When the band of the Si-O stretch of OH bonded to Si (mixed with the motion of the slab's own bonds; 4 modes per cell) at the reacting site after the step O-H* + SiMe3(NEt2) → O-SiMe2(NEt2)* + CH4 on OH-terminated amorphous SiO2 (4.1 OH nm⁻²) (1.5 nm² supercell) is calculated with r2SCAN+rVV10 (remark: such values missed their lab check in r2SCAN+rVV10; one small patch, and a learned potential made the glass; the product may have lower forms), the harmonic wavenumber of the band's lowest mode is 928 cm-1, the harmonic wavenumber of the band's highest mode is 1004 cm-1, the harmonic wavenumber (as seen by a field normal to the surface) is 987 cm-1 and the harmonic wavenumber (as seen by a field parallel to the surface) is 955 cm-1.